GGA-PBEsol gives Cd substituting for Al (Cd_Al) in orthorhombic gadolinium orthoaluminate (25% Cd doping) a cell parameter a of 5.545 Å, a cell length b of 7.619 Å, a cell parameter along the c axis of 5.284 Å, an average of the 6 shortest interatomic distances from the doping site of 2.172 Å and a volume change per atom of 8.258 %.